compound  symmetry  case  method  ionization potential [eV]
AgCd2GaO4 (100)  I-42m  12.8 Å film  DFT (PBEsol)  6.8
Pb5Se3Te2  Immm  (010) surface, 12.5 Å film  DFT-LDA  4.7
InSiTe3  -  two-dimensional crystal  HSE06 hybrid DFT  5.7
SnSi8C (010)  Cm  3.7 Å film  DFT (PBEsol)  5.2